Computed values

[r2SCAN+rVV10] (100) silicon with a 2×1 dimer reconstruction and every dimer atom singly H-terminated, etch step (*Si)SiI3 + I2(g) → *SiI + SiI4(g) (I2 breaking the last Si-Si back bond; once the site has reacted with 2 HI), A_cell = 1.18 nm² (remark: its k-points omit Γ, so the gap may be too wide): highest occupied level of the slab (before the step, relative to vacuum) = -5.51 eV, lowest unoccupied level of the slab (before the step, relative to vacuum) = -3.72 eV
[r2SCAN+rVV10] α-cristobalite SiO2(101) surface with 4.9 single silanol groups/nm², reaction O-Si(SiCl3)Cl2* + OH → O-Si(SiCl3)Cl(OH)* + Cl (ligand's substitution by a radical; following O-H* + Si2Cl6 → O-Si(SiCl3)Cl2* + HCl; the grafted Si is bonded to one O of the surface; SiCl3 = trichlorosilyl), A_cell = 1.63 nm²: highest occupied level of the slab (before the step, relative to vacuum) = -7.78 eV, lowest unoccupied level of the slab (before the step, relative to vacuum) = -1.76 eV, change in the cell's outward dipole (at the transition state, from the surface before the step) = 0.07 e Å